Computed values

r2SCAN meta-GGA gives Mg substituting for In in Sc3Ni8In (space group R3m) (1 in 4) an energy of substitution of 0.12 eV.
DFT-LDA gives a palladium substitutional on copper in LaCu2Al3 (space group P6/mmm, No. 191) (1 in 18) (remark: doubtful: it includes the strain energy of another functional's geometry) an energy of substitution of -1.30 eV.
DFT (PBEsol) gives an iridium substitutional on indium in fluorite-type AuIn2 (1 in 16) (remark: doubtful) an energy of substitution of 2.11 eV.
DFT-LDA gives Ca substituting for Ba in scheelite-type BaWO4 (space group I41/a) (1 in 4) (remark: doubtful: it includes the strain energy of another functional's geometry) an energy of substitution of 0.36 eV.
r2SCAN meta-GGA predicts that Au substituting for Pt in Y4PtIn3 (space group P4/mmm) (1 in 4) (remark: doubtful) has an energy of substitution of 0.65 eV.
optPBE-vdW predicts that Pb substituting for Ga (site 1 of 3) in Y2RhNi3Ga4 (space group C222) (1 in 12) (remark: doubtful: it includes the strain energy of another functional's geometry) has an energy of substitution of 1.33 eV.
PET-OMat-S (machine-learned potential) predicts that a cadmium substitutional on gallium (site 2 of 2) in hexagonal gallium(III) sulfide (1 in 12) has an energy of substitution of 1.07 eV.
r2SCAN+rVV10 predicts that a manganese substitutional on titanium in CaTi2O4 (space group Cmcm, No. 63) (1 in 12) has an energy of substitution of 1.84 eV.
DFT (PBEsol) predicts that S substituting for Se (4-fold site) in ZrSe2 (space group Pca21) (1 in 16) has an energy of substitution of -0.39 eV.
HSE06 hybrid DFT gives a tin substitutional on nickel in beta-nickel monoaluminide (1 in 16) an energy of substitution of 3.57 eV.
r2SCAN meta-GGA gives Zn substituting for Cu in 2H-CuAlO2 (space group P63/mmc) (1 in 8) an energy of substitution of 0.81 eV.
r2SCAN meta-GGA predicts that an iron substitutional on vanadium in alpha-zinc orthovanadate (1 in 4) has an energy of substitution of 6.04 eV.
DFT-LDA gives a nitrogen substitutional on carbon in V4C2PS (space group P-6m2, No. 187) (1 in 8) (remark: doubtful: it includes the strain energy of another functional's geometry) an energy of substitution of -1.58 eV.
r2SCAN meta-GGA gives a selenium substitutional on bromine (site 1 of 3) in K2CuBr3 (space group Pnma, No. 62) (1 in 24) an energy of substitution of 2.18 eV.
r2SCAN meta-GGA predicts that a copper substitutional on germanium in Ti5Ge3 (space group P63/mcm, No. 193) (1 in 12) has an energy of substitution of 1.98 eV.
mBEEF predicts that Ru substituting for Rh in MnRhP (space group P31m) (1 in 9) (remark: doubtful: it includes the strain energy of another functional's geometry) has an energy of substitution of 0.26 eV.
HSE06 hybrid DFT predicts that As substituting for Cu in Cu2ZnGeTe4 (space group I-42m) (1 in 8) (remark: doubtful) has an energy of substitution of 2.99 eV.
PET-MAD-S 1.6 (machine-learned potential) predicts that a lutetium substitutional on lanthanum in lanthanum stannate pyrochlore (1 in 8) has an energy of substitution of 0.19 eV.
SCAN+rVV10 predicts that Ta substituting for Mo (site 1 of 2) in LiAlMo2O8 (space group P-1) (1 in 8) (remark: doubtful: it includes the strain energy of another functional's geometry) has an energy of substitution of -0.61 eV.
r2SCAN+SOC gives Si substituting for P (site 2 of 2) in Al6P2As3Sb (space group Pm) (1 in 8) (remark: doubtful: it includes the strain energy of another functional's geometry) an energy of substitution of 2.53 eV.
DFT (PBEsol) gives an indium substitutional on mercury in wurtzite-stannite Cu2HgSiS4 (1 in 4) an energy of substitution of 0.11 eV.
r2SCAN meta-GGA gives a zirconium substitutional on yttrium (3-fold site) in Y2PTe (space group R3m, No. 160) (1 in 14) an energy of substitution of 1.06 eV.
PET-OMat-S+D3(BJ) (machine-learned potential) gives a tellurium substitutional on mercury in wurtzite-stannite Cu2HgSiSe4 (1 in 4) an energy of substitution of 1.43 eV.
PET-OMAD-S (machine-learned potential) predicts that a platinum substitutional on palladium (next to 8 Pd and 4 Ta) in TaPd6Bi (space group P4/mmm, No. 123) (1 in 24) has an energy of substitution of -0.30 eV.